aqueous Si–N cleavage in a silicon nitride cluster model (ring SiF2NH(SiH2NH)2, site SiF2-NH, etching species HF2⁻), with 3 extra explicit water molecules and 1 M etchant, via an associative route by PBE0-D3(BJ)/SMD//B3LYP-D4 (remark: this method missed its lab check) -> ΔGRC relative to isolated reactants (T = 25 °C) 27.1 kJ mol⁻¹, G(TS1) − G(separated reactants) for Si–F bond formation with H transfer at 25 °C 53.3 kJ mol⁻¹, Gibbs free energy of the first intermediate (adduct) relative to the separated reactants at 25 °C 22.0 kJ mol⁻¹, ΔG_TS2 (Si-O bond forming + H transfer, T = 25 °C, relative to the free reactants) 69.2 kJ mol⁻¹, relative Gibbs energy of the adduct INT2 (25 °C, separated reactants as zero) 6.6 kJ mol⁻¹, ΔG(TS3, Si–N cleavage + H transfer) vs. separated reactants at 25 °C 18.7 kJ mol⁻¹
the aqueous cleavage of the Si-O bond of SiF3-OAs(OH)2 (a cluster model of arsenic-doped oxide) by HF, 3 further explicit waters, etchant at 1 mol/L, associative path by PBE0-D3(BJ)/SMD//B3LYP-D4 (remark: this method missed its lab check) -> ΔGRC relative to isolated reactants (T = 25 °C) 17.8 kJ mol⁻¹, G(TS1) − G(separated reactants) for Si–F bond formation with H transfer at 25 °C 42.0 kJ mol⁻¹, Gibbs free energy of the first intermediate (adduct) relative to the separated reactants at 25 °C -6.4 kJ mol⁻¹, Gibbs free energy of TS2 (Si–O bond formation) relative to the separated reactants at 25 °C 28.8 kJ mol⁻¹, relative Gibbs energy of the adduct INT2 (25 °C, separated reactants as zero) 16.6 kJ mol⁻¹, Gibbs energy ΔG at 25 °C of the third intermediate (an adduct) referenced to infinitely separated reactants 2.0 kJ mol⁻¹